compound; method; remark; E_seg relative to the same defect in bulk WSi2 (negative = bound) [eV]
diffusion of the W self-interstitial along the (211) twin boundary in C11b WSi2; DFT (r2SCAN); "not checked against measurements; the defect's lowest form includes an antisite, and might come apart"; -5.94